First-principles data

the gas-phase reaction SiH3(NHiPr) → SiH2 + iPrNH2 by PBE0-D3(BJ) (remark: not checked against measurements) → reaction enthalpy at 298 K 280.6 kJ/mol, reaction entropy at 298 K and 1 bar 147 J/(mol K)
the gas-phase reaction Pb(NEt2)2 → Pb(NHEt)(NEt2) + C2H4 by CCSD(T)//PBE0-D3(BJ) (remark: not checked against measurements) → reaction enthalpy at 298 K 61.8 kJ/mol